DFT results

Compound & Symmetry & Case & Theory & Result & observed \\
\hline
FeSi-type osmium monosilicide & - & - & HSE06@PBE & calculated energy band gap 0.98 eV & band gap = 0.34 eV (cubic FeSi type, 300 K) \\
ordered Mg0.5Cd0.5S0.5Se0.5 & Pmm2 & ε_[010] = +1%, uniaxial & GGA-PBEsol & longest Mg bond length in the first coordination shell 2.563 Å; mean strain normal to the load axis -0.373 % & - \\
SnSi5 & P3m1 & - & r²SCAN & lowest ω_opt(Γ) (< 0 if imaginary) 71.62 cm⁻¹ & - \\
ordered Si0.5Sn0.5 & P63mc & - & GGA-PBEsol & atomic volume 26.9 Å³ per atom & - \\